We ran DFT-PBEsol on Zr6SnSi (Pm-3) and found that its volume per atom is 20.5 Å^3/atom.

When monoclinic HfSnSe4 (hafnium tin selenide) (P2/m) is calculated with HSE06+D3(BJ), the volume per atom is 24.4 Å^3/atom.